- clean GaN(10-10) surface, surface Ga atom (bonded to 3 N, and to O of the adsorbate; level with the adsorbate-free surface's top heavy atom; Ga-N 1.87 to 1.95 Å, Ga-adsorbate O 2.16 Å) beside intact adsorbed CO2, adsorbate coverage of 1.01 per nm²: r²SCAN ΔSCF on r²SCAN+rVV10 geometries (remark: its lab check passed, but had no case like this) Ga 2p3/2 relative binding energy (substrate line set to zero) 0.55 eV, initial-state contribution to the substrate-referenced gallium 2p3/2 binding-energy shift 0.29 eV, Ga 2p3/2 XPS shift due to final-state effects, measured from the substrate's own peak 0.26 eV
- clean GaAs(110) surface, surface Ga atom (bonded to 3 As, and to C of the adsorbate; 0.1 Å below the adsorbate-free surface's top heavy atom) beside the adsorbed product of the step AlMe3 → AlMe2* + Me*, adsorbate coverage of 0.74 per nm²: r²SCAN ΔSCF on r²SCAN+rVV10 geometries (remark: its lab check passed, but had no case like this; the product may have lower forms) Ga 2p3/2 relative binding energy (substrate line set to zero) -0.34 eV, initial-state contribution to the substrate-referenced gallium 2p3/2 binding-energy shift -0.65 eV, Ga 2p3/2 XPS shift due to final-state effects, measured from the substrate's own peak 0.31 eV
- amorphous InGaZnO4 with a surface OH density of 6.9 nm⁻², surface Ga atom (bonded to 4 O, and to O of the adsorbate; 2.3 Å below the adsorbate-free surface's top heavy atom) beside the adsorbed product of the step O-GaEt2* + H2O → O-GaEt(OH)* + C2H6 (earlier: GaEt3 binds at O-H and loses Et as C2H6), adsorbate coverage of 0.86 per nm²: HSE06 ΔSCF on r²SCAN+rVV10 geometries (remark: its lab check passed, but had no case like this; one small patch, and a learned potential made the glass; the surface is metastable, as it has a lower form; the product may have lower forms) Ga 2p3/2 relative binding energy (substrate line set to zero) 0.26 eV
- β-Ga2O3 (010) surface without adsorbates, surface Ga atom (bonded to 5 O; 1.7 Å below the adsorbate-free surface's top heavy atom) beside reacted GaEt3 (split into C4H10Ga (on O) and C2H5 (on Ga)), adsorbate coverage of 0.73 per nm²: PBEsol ΔSCF on r²SCAN+rVV10 geometries (remark: its lab check passed, but had no case like this; the surface is metastable, as it has a lower form; other products may be lower) Ga 2p3/2 relative binding energy (substrate line set to zero) 0.35 eV